{"formula": "rhombohedral Pd2CuSn4 intermetallic", "sg": "R-3m", "case": "(10-11) slab, d_slab = 11.0 Å", "xc": "r2SCAN", "work function [eV]": 4.45}
{"formula": "SrLa5Au6", "sg": "Cmmm", "case": "(100) surface, 7.9 Å film", "xc": "HISS", "work function [eV]": 2.83}